Simulation summary

With PET-OMAD-S (machine-learned potential), we obtain for Ga<sub>2</sub>AlSbAs<sub>2</sub> (P3m1) an E<sub>f</sub> of -0.22 eV/atom.

Calculations on trigonal GaVC₂ (P3m1) with PET-OMat-S (machine-learned potential) yield an E<sub>f</sub> of 0.40 eV/atom.

Calculations on La<sub>2</sub>Ag<sub>3</sub>Cu<sub>3</sub>Al<sub>4</sub> (Amm2) with LAK (remark: doubtful: it includes the strain energy of another functional's geometry) yield an E<sub>f</sub> of -0.29 eV/atom.

Calculations on Mo<sub>6</sub>PtAl (Pm-3) with PBEsol yield an E<sub>f</sub> of -0.20 eV/atom.

With WC, we obtain for HfTa2Nb2N5 (I4mm) (remark: doubtful: it includes the strain energy of another functional's geometry) an E<sub>f</sub> of -1.30 eV/atom.

Calculations on InB3N4 (Imm2) with PET-OMAD-S (machine-learned potential) (remark: doubtful: it includes the strain energy of another functional's geometry) yield an E<sub>f</sub> of -0.15 eV/atom.

Calculations on YInN<sub>2</sub> (R-3m) with LDA (remark: doubtful: it includes the strain energy of another functional's geometry) yield an E<sub>f</sub> of -1.03 eV/atom.

Calculations on stannite Cu<sub>2</sub>HgSnSe<sub>4</sub> with PET-OMat-S (machine-learned potential) yield an E<sub>f</sub> of -0.27 eV/atom.

Calculations on Ga<sub>2</sub>BAsSb<sub>2</sub> (Imm2) with PBE yield an E<sub>f</sub> of 0.10 eV/atom.

Calculations on Fe<sub>3</sub>PdB<sub>2</sub> (Fmm2) with PBEsol yield an E<sub>f</sub> of -0.20 eV/atom.

With PBE, we obtain for a sheet of MgZnCl4 an E<sub>f</sub> of -1.50 eV/atom.

Calculations on Rb<sub>3</sub>NiCrO<sub>4</sub> (Cmcm) with PBE+U yield an E<sub>f</sub> of -1.49 eV/atom.

With PBE+U, we obtain for Hg<sub>2</sub>Mn<sub>3</sub>VO<sub>8</sub> (P-1) an E<sub>f</sub> of -1.71 eV/atom.

With PBE, we obtain for PtNiSi (F-43m) an E<sub>f</sub> of -0.19 eV/atom.

With r2SCAN, we obtain for Ge3Si3N8 (Pm) (remark: doubtful: it includes the strain energy of another functional's geometry) an E<sub>f</sub> of -0.70 eV/atom.

Calculations on ScMg2TaS6 (Fm-3m) with PET-OMat-S (machine-learned potential) yield an E<sub>f</sub> of -0.71 eV/atom.

Calculations on CdZnSSe (Pmm2) with LAK yield an E<sub>f</sub> of -0.93 eV/atom.

Calculations on SrZrO<sub>3</sub> (Imma) with PBEsol (remark: doubtful: it includes the strain energy of another functional's geometry) yield an E<sub>f</sub> of -3.38 eV/atom. When SrZrO3 (Pnma) is measured, the formation enthalpy is -1767.3 kJ/mol (298 K).

With PBE, we obtain for MgHgS<sub>2</sub> (R3m) an E<sub>f</sub> of -0.80 eV/atom.

Calculations on Mg4CuGaO6 (P2/m) with SevenNet-l3i5 (machine-learned potential) yield an E<sub>f</sub> of -2.10 eV/atom.

Calculations on Gd<sub>2</sub>V<sub>2</sub>MoCr<sub>4</sub> (P2<sub>1</sub>/c) with PBE+U yield an E<sub>f</sub> of 0.42 eV/atom.

With PBEsol, we obtain for GeCS<sub>4</sub> (I-4) an E<sub>f</sub> of 0.07 eV/atom.

Calculations on CdHgS<sub>2</sub> (P-4m2) with r2SCAN yield an E<sub>f</sub> of -0.49 eV/atom.

Calculations on cubic perovskite CaNbO<sub>3</sub> with SevenNet-0 (machine-learned potential) yield an E<sub>f</sub> of -2.68 eV/atom.

With PBE, we obtain for VRu2NiSi2 (Pmc21) an E<sub>f</sub> of -0.48 eV/atom.

With r2SCAN, we obtain for WN (P6<sub>3</sub>mc) an E<sub>f</sub> of -0.13 eV/atom. Measurements on WN (δ, WC-type, P-6m2) find a formation enthalpy of -24.5 kJ/mol (298 K).

With PET-OMat-S (machine-learned potential), we obtain for Au2CoSn (P-6m2) (remark: not the ground state; doubtful: it relaxed to a cell whose proportions differ from the given one's by over 8%) an E<sub>f</sub> of 0.25 eV/atom.

Calculations on Ag<sub>3</sub>Cl<sub>2</sub>Br (I4/mmm) with PBE yield an E<sub>f</sub> of -0.42 eV/atom.

Calculations on PtRhCo<sub>2</sub> (P2/m) with MACE-MPA-0 (machine-learned potential) yield an E<sub>f</sub> of 0.15 eV/atom.

Calculations on NaLiNb<sub>2</sub>O<sub>6</sub> (R3) with MACE-MPA-0 (machine-learned potential) yield an E<sub>f</sub> of -2.60 eV/atom.

Calculations on B2NP (P-6m2) with rev-vdW-DF2 yield an E<sub>f</sub> of 0.11 eV/atom.

Calculations on Ba<sub>4</sub>PbZr<sub>5</sub>O<sub>15</sub> (Cmmm) with r2SCAN yield an E<sub>f</sub> of -3.41 eV/atom.